Computed values

Calculations on intermetallic LiSrSn2 (Cmcm) with PBEsol yield a resistivity at 300 K of a square wire 8 nm wide of 41.7 μΩ cm. With PBEsol, we obtain for intermetallic LuCuZnAl (F-43m) a resistivity at 300 K of a square wire 8 nm wide of 19.6 μΩ cm.